Computed values

Calculations on a surface Ge atom (bonded to 3 Ge, and to Pt of the adsorbate; 0.4 Å below the adsorbate-free surface's top heavy atom) beside reacted Pt(MeCp)Me3 (split into C8H13Pt (on Ge) and CH3 (on Ge)) on p(2×2) asymmetric-dimer reconstruction of clean Ge(100) (adsorbate coverage of 0.78 per nm²) with r2SCAN+rVV10 (remark: other products may be lower) yield a minimum Ge–Ge bond length of 2.46 Å, an upper end of the Ge–Ge bond-length range of 2.52 Å and a Ge–Pt bond length to the adsorbate of 2.39 Å.